DFT results

Formula	Symmetry	System	Method	Result
hexagonal Zr₃GaN₂	P6₃/mmc, no. 194	substitutional Zn impurity at the Ga site, site fraction 1/6	DFT-HSE06	near-Fermi-level density of states (DOS, window half-width ≈ 0.4 eV) 0.387 states/eV per atom
orthorhombic Pt₂Cu₅Ge	Pbam, no. 55	neutral Cu-on-Ge antisite, 32-atom supercell	DFT-r2SCAN	average outward breathing displacement of the defect's nearest neighbours -0.020 Å; displacement d_max of the most displaced host atom 0.069 Å
monoclinic Rh₃Pt₅	C2, no. 5	-	WC	near-Fermi-level density of states (DOS, window half-width ≈ 0.4 eV) 1.609 states/eV per atom
triclinic Ba₂Se₃ (001)	P1̄, no. 2	13.0 Å thick film	DFT-HSE06	ionization energy 4.89 eV